DFT results

amorphous Hf2Si2O5N2, one H2O molecule, at one cell's lowest site, centred 2.45 Å from the nearest atom of the undisturbed glass, closest contact H to O 1.98 Å, at rest / r2SCAN+rVV10 (remark: a learned potential made the glass; for the intact gas, which may also react with the glass) / sum of the net Bader charges of the molecule's atoms: 0.03 e / internuclear distance of the longest bond in the molecule: 0.978 Å / maximum atomic displacement of the glass: 0.31 Å / E_strain (glass): 0.36 eV
(10-10) surface of AlN, otherwise clean, reaction Al(CH3)2* → AlCH3* + CH3* (decomposition of an adsorbed fragment; the group's CH3 moves to a surface Al atom that is three or more bonds from its site, and its Al atom bonds to a surface N atom that is two bonds from its site) at two bonded surface atoms (Al-H and N-Al(CH3)2), A_cell = 1.23 nm² / HSE06-D3(BJ)//r2SCAN+rVV10 (remark: not checked against measurements) / ΔE_rxn (product minus reactant energy): -0.31 eV / reaction energy (to the product, at the best site found): -0.59 eV
a single Co adatom on two layers of pseudomorphic Zn on Cu(111) / PBEsol (remark: the same calculation in r2SCAN+rVV10 missed its lab check on metal adatoms; the added element's arrangement is assumed) / energy of adsorption from the free atom (negative for stable adsorption): -2.970 eV
α-cristobalite SiO2(101) with a single-silanol density of 4.9 nm⁻², band of the Si-O stretch of OH bonded to Si (mixed with the bend of OH bonded to Si; motion of the slab's own bonds; 5 modes per cell) at the reacting site before the step O-H* + Hf(OEt)4 → O-Hf(OEt)3* + EtOH, 1.6 nm² per periodic cell / PBEsol / mean internuclear distance r of the bonds taking part in the stretch: 1.641 Å
amorphous In-Ga-Zn oxide (In:Ga:Zn = 3:1:1), Zn atom (bonded to 4 O; 2.86 Å from the defect) at interstitial H (charge -1; as H on metal; nearest metals In at 1.9 Å, In at 2.2 Å, Ga at 2.8 Å, Zn at 2.9 Å and In at 2.9 Å) / LAK on r2SCAN geometries (remark: such values missed their lab check; a learned potential made the glass; usually not the lowest form at this charge) / ⁶⁷Zn quadrupole coupling C_Q (eQV_zz/h): -16.3 MHz
monoclinic zirconium(IV) oxide, zirconium-site silicon, charge-neutral defect, Si displaced from the lattice site after relaxation / HSE06 / on-site IFC of Si (softest axis): 26.7 eV/Å² / Si self-force constant in the principal direction of intermediate stiffness: 38.7 eV/Å² / on-site force constant of Si along the stiffest direction: 41.2 eV/Å²
H_i near a-SiO2 on β-Ga2O3(-201), on the a-SiO2 side, 1.6 Å from interface 2, bonds: 1 O at charge +1, 1 Ga at charge -1 / r2SCAN (remark: one site in one model; the H stays a proton, with its electrons on the stack's own atoms; not converged with the cell's size; its depth differs with its charge; the same calculation in HSE06 missed its lab check) / effective correlation energy U for defect charge q = 0: -3.64 eV
aqueous-phase [Y(C2H3O2)(OH)(H2O)5]+, distorted dodecahedral, singlet, ligand bound by 2 carboxyl O; ligand, in any protonation state: acetate / ωB97M-V/SMD//B3LYP-D4 with no outer waters / partial charge on Y from IAO population analysis: 1.40 e / intrinsic atomic orbital charge on the acetate ligand: -0.64 e / ⟨q_IAO⟩ of the H₂O ligands: 0.17 e / hydroxide ligand IAO charge: -0.58 e / intrinsic atomic orbital (IAO) charge of the most positive hydrogen: 0.432 e
amorphous indium-gallium oxide (1:5 In:Ga), Ga atom (with a share of the trapped electrons; neighbours O at 1.82, 1.88 and 1.94 Å; nearest metal Ga at 2.48 Å; 1.45 Å from the defect) at an O vacancy (charge 0; the missing O was bonded to 3 Ga; nearest metals Ga at 1.5 Å, Ga at 1.5 Å, Ga at 3.4 Å, Ga at 3.7 Å and Ga at 3.7 Å) / LAK on r2SCAN geometries (remark: such values missed their lab check; a learned potential made the glass; includes a lasting rearrangement of the glass) / C_Q(⁷¹Ga): 24.2 MHz / electric field gradient asymmetry parameter: 0.28
Si vacancy with added 2 H near the interface of nitrided SiO2 on 4H-SiC(11-20), 2.2 Å from interface 1, 4H-SiC side / HISS (remark: one site in one model; a nearby site is lower; a lower state of another sort isn't counted; not checked against measurements) / binding energy (positive if bound) relative to 2 free H atoms (Fermi level at the CBM of 4H-SiC): 8.49 eV
clean (001)-oriented slab of monoclinic WO3, ligand transfer O* + SO2Cl2 → O-SO2Cl* + Cl*, which hands Cl to a top W atom (originally bonded to 5 O), 1.08 nm² slab cell / rev-vdW-DF2//r2SCAN+rVV10 (remark: not checked against measurements) / adsorption energy of the reactant in the initial state, negative when bound: -0.61 eV / product energy with respect to the separated reactants: -0.77 eV
Co (P63/mmc), cleavage on the (11-20) plane, cut between atomic planes 1.23 Å apart / PBEsol / number of broken bonds per unit area: 71.0 per nm² / elastic stiffness C′_33 (x′_3 along the plane normal): 417 GPa
cleavage of the Zn–O bond of the Zn(OH)(H2O)2–OSn(OH)3 cluster by HCl in aqueous solution (model of In, Ga, Zn or Sn oxide, e.g. IGZO or ITO), explicit solvation by 3 extra waters, 1 molar etchant in preassociated form, bond from metal to entering group formed first / ωB97M-V/C-PCM//B3LYP-D4 (remark: this method missed its lab check; the change with temperature is unreliable; the metal has fewer neighbors than in many solids, so may react far more easily than its film; the metal may hold too few waters; ωB97M-V's barriers on metals are below measured ones; forms with a further bridge, which can be much lower, were left out) / log10 k (Eyring, per bond, k in s⁻¹, 80 °C, 1 M preassociated etchant): 8.4
InGaZnO4 (R3m) doped with tungsten to 4.9×10²⁰ atoms/cm³ (4% of the gallium sites), Ga, Zn in separate layers, ordered array of neutral dopants, undoped-host r2SCAN cell, site point group 3m, SOC off / TASK on r2SCAN geometries (remark: not checked against measurements; another form is close in energy, and other methods may prefer it) / penetration of the Fermi level into the conduction band of the impurity-free host with as many electrons in a uniform positive background: 0.718 eV
amorphous indium-gallium oxide (1:1 In:Ga), Ga atom (bonded to 5 O; to 4 O without the defect; 2.12 Å from the defect) at an O vacancy (charge +2; the missing O was bonded to 1 In and 2 Ga; nearest metals Ga at 1.9 Å, Ga at 2.1 Å, In at 2.4 Å, In at 3.4 Å and In at 3.6 Å) / HSE06 on r2SCAN geometries (remark: such values missed their lab check; a learned potential made the glass) / C_Q(⁷¹Ga): -22.1 MHz
clean (110)-oriented molybdenum surface, one impact of a neutral 25 eV He atom, at normal incidence, aiming point 0.1 Å from the highest Mo atom, line of incidence 0.10 Å from surface Mo and 1.47 Å from Mo at a depth of 2.1 Å, substrate at 0 K / r2SCAN molecular dynamics (remark: not checked against measurements; one trajectory, not a mean) / number of broken bonds remaining in the slab: 0.00